{"formula": "Tl3WO7", "sg": "Cmcm", "xc": "r2SCAN", "width of hyperbolic range [eV]": 0.48, "mean interband ε2 from 800 to 2500 nm": 4.4}
{"formula": "tetragonal CaO₄RuSr", "sg": "I4mm", "xc": "r2SCAN", "width of hyperbolic range [eV]": 0.90, "mean interband ε2 from 800 to 2500 nm": 0.19}
{"formula": "tetragonal Ba₂CuIr₃Sn₄", "sg": "P4̄m2", "xc": "r2SCAN", "width of hyperbolic range [eV]": 0.00, "mean interband ε2 from 800 to 2500 nm": 36}
{"formula": "hexagonal Ni₆PSn₂", "sg": "P6̄2m", "xc": "r2SCAN", "width of hyperbolic range [eV]": 0.00, "mean interband ε2 from 800 to 2500 nm": 34}
{"formula": "MgRh2Ga2", "sg": "P4/mbm", "xc": "r2SCAN", "width of hyperbolic range [eV]": 0.00, "mean interband ε2 from 800 to 2500 nm": 24}
{"formula": "rhombohedral LaPd₉Y₂", "sg": "R3̄m", "xc": "r2SCAN", "width of hyperbolic range [eV]": 0.00, "mean interband ε2 from 800 to 2500 nm": 36}
{"formula": "hexagonal Ga₄MgY", "sg": "P6̄m2", "xc": "r2SCAN", "width of hyperbolic range [eV]": 0.07, "mean interband ε2 from 800 to 2500 nm": 63}
{"formula": "orthorhombic Ga₈Pt₃Sr₃", "sg": "Immm", "xc": "r2SCAN", "width of hyperbolic range [eV]": 0.00, "mean interband ε2 from 800 to 2500 nm": 34}
{"formula": "rhombohedral Ca₃Cu₂In₇", "sg": "R3̄m", "xc": "r2SCAN", "width of hyperbolic range [eV]": 0.00, "mean interband ε2 from 800 to 2500 nm": 43}
{"formula": "tetragonal Ni₂ScSn₃", "sg": "I4/mmm", "xc": "r2SCAN", "width of hyperbolic range [eV]": 0.00, "mean interband ε2 from 800 to 2500 nm": 30}
{"formula": "monoclinic Pd₅Te₇", "sg": "C2/m", "xc": "r2SCAN", "width of hyperbolic range [eV]": 0.00, "mean interband ε2 from 800 to 2500 nm": 57}
{"formula": "Y2PdPt4Al3", "sg": "P-4m2", "xc": "r2SCAN", "width of hyperbolic range [eV]": 0.00, "mean interband ε2 from 800 to 2500 nm": 42}
{"formula": "monoclinic Hf₂NiSn", "sg": "P2₁/m", "xc": "r2SCAN", "width of hyperbolic range [eV]": 0.00, "mean interband ε2 from 800 to 2500 nm": 33}
{"formula": "orthorhombic Nb₂PtZn", "sg": "Pmmm", "xc": "r2SCAN", "width of hyperbolic range [eV]": 0.00, "mean interband ε2 from 800 to 2500 nm": 40}
{"formula": "tetragonal CaPd₂Sr", "sg": "P4/mmm", "xc": "r2SCAN", "width of hyperbolic range [eV]": 0.00, "mean interband ε2 from 800 to 2500 nm": 35}
{"formula": "monoclinic Ag₄MgY", "sg": "C2/m", "xc": "r2SCAN", "width of hyperbolic range [eV]": 0.00, "mean interband ε2 from 800 to 2500 nm": 27}